With RPBE//rev-vdW-DF2, we obtain for the loss of one O atom from adsorbed CHCHO to the W(110) surface, leaving C2H2* and O* a reaction barrier measured from the adsorbed reactant of 0.24 eV.
With rev-vdW-DF2, we obtain for the reaction N(CH3)2* → CH3NCH2* + H* on Ni/Si-terminated NiSi(111) (remark: this method missed its lab check) a reaction barrier measured from the adsorbed reactant of 0.92 eV.
Calculations on the decomposition of surface-bound HCOOH to surface-bound CHOH and O on Rh(111) with 6.0 coadsorbed CO per nm² (supercell area of 1.01 nm²) with rev-vdW-DF2 (remark: this method missed its lab check on clean surfaces' barriers) yield a reaction barrier measured from the adsorbed reactant of 1.33 eV, an activation energy of the reverse reaction from the separately adsorbed products of 0.75 eV and a TS energy vs. gas-phase reactant of 0.33 eV.
Calculations on H elimination from adsorbed cyclo[CCHCHCHCH] to adsorbed cyclo[CCCHCHCH] plus adsorbed H on the Al-terminated Al3Ta(110) surface with rev-vdW-DF2 (remark: this method missed its lab check) yield a reaction barrier measured from the adsorbed reactant of 1.20 eV.
With rev-vdW-DF2, we obtain for the decomposition of surface-bound MoOCl4 to surface-bound MoCl4 and O on Mo(110) with 5.3 coadsorbed NH per nm² (supercell area of 1.12 nm²) (remark: this method missed its lab check on clean surfaces' barriers; the layer rearranges into a higher form than its reference, and a lower one may exist; a pose with a barely broken bond is lower; an adsorbed state may be short-lived; it may split as it lands) a reaction barrier measured from the adsorbed reactant of 0.13 eV.
Calculations on the reaction CH2* → CH* + H* on Si-terminated C49-TiSi2(021) (axes a < c < b) with rev-vdW-DF2 (remark: this method missed its lab check) yield a reaction barrier measured from the adsorbed reactant of 0.75 eV.
Calculations on SiBrCl2* → SiCl2* + Br* on the Si-terminated (10-11) surface of hexagonal MoSi2 with optB88-vdW//rev-vdW-DF2 (remark: the same calculation in rev-vdW-DF2 missed its lab check; the surface itself rearranges) yield a reaction barrier measured from the adsorbed reactant of 0.14 eV.
With RPBE//rev-vdW-DF2, we obtain for Cl atom transfer from adsorbed WO2Cl to the Si-terminated (112) surface of tetragonal WSi2, leaving WO2* (remark: the saddle has no imaginary mode on a rigid slab; the surface itself rearranges) a reaction barrier measured from the adsorbed reactant of 0.43 eV.
Calculations on the dissociation step cyclo[CH2CH2CHCHCH]_ads → CpH_ads + H_ads on the Al3Ti(110) slab terminated by Al with r2SCAN+rVV10//rev-vdW-DF2 (remark: the same calculation in rev-vdW-DF2 missed its lab check) yield a reaction barrier measured from the adsorbed reactant of 1.03 eV.
Calculations on the loss of one H atom from adsorbed HCOOH to the Co(0001) surface, leaving HCOO* and H* with r2SCAN+rVV10//rev-vdW-DF2 (remark: the same calculation in rev-vdW-DF2 missed its lab check) yield a reaction barrier measured from the adsorbed reactant of 0.41 eV and a TS energy vs. gas-phase reactant of -0.38 eV.
Calculations on the loss of one H atom from adsorbed CH3CC to the Ni(111) surface, leaving CH2CC* and H* with rev-vdW-DF2 (remark: this method missed its lab check) yield a reaction barrier measured from the adsorbed reactant of 0.78 eV.
Calculations on the reaction Ru(C6H6)(tmm)* → Ru(C6H6)* + tmm* on Ru(0001) (tmm: trimethylenemethane) with optB88-vdW//rev-vdW-DF2 (remark: the same calculation in rev-vdW-DF2 missed its lab check; the path may rise further; only an estimate, as no saddle converged) yield a reaction barrier measured from the adsorbed reactant of 1.92 eV and a TS energy vs. gas-phase reactant of 0.28 eV.
Calculations on the surface reaction Al(N(CH3)2)3F(ads) → Al(N(CH3)2)3(ads) + F(ads) on IrAl(110) with mixed Al/Ir termination with rev-vdW-DF2 (remark: this method missed its lab check) yield a reaction barrier measured from the adsorbed reactant of 0.95 eV.
Calculations on the conversion of Al(N(CH3)2)Cl2(ad) to Al(N(CH3)2)Cl(ad) + Cl(ad) on the mixed Al/Sc termination of Al3Sc(111) with r2SCAN+rVV10//rev-vdW-DF2 (remark: the same calculation in rev-vdW-DF2 missed its lab check) yield a reaction barrier measured from the adsorbed reactant of 0.37 eV and a TS energy vs. gas-phase reactant of -1.76 eV.
Calculations on dissociation of adsorbed CCHCHCHCHC into 2 adsorbed CHCHC on Ir(111) with rev-vdW-DF2 (remark: this method missed its lab check) yield a reaction barrier measured from the adsorbed reactant of 1.60 eV.
Calculations on dissociation of adsorbed AlH2I into AlHI* and H* on Al-terminated θ-CuAl2(001) with RPBE//rev-vdW-DF2 yield a reaction barrier measured from the adsorbed reactant of 0.20 eV and a TS energy vs. gas-phase reactant of -1.13 eV.